SrSn2As2 (space group R-3m) by r2SCAN → plasmonic quality −ε1/ε2 at 532 nm 0.00, reflectance at 532 nm 46 %, transmittance of daylight through a film 10 nm thick 25 %, contrast of the reflectance between polarisations at 532 nm 8 points